First-principles data

Crystal & Space group & Theory & Remark & Maximum zone-center phonon frequency (no LO-TO splitting) [cm^-1] \\
\hline
Al$_{2}$AsBi & P3m1 & PBE & without LO-TO splitting & 338 \\